First-principles data

formula  symmetry  case  theory  volume [Å³ per atom]
Nb2Si3C5  I-4m2, #119  -2.4% biaxial strain parallel to (001)  DFT-r2SCAN  12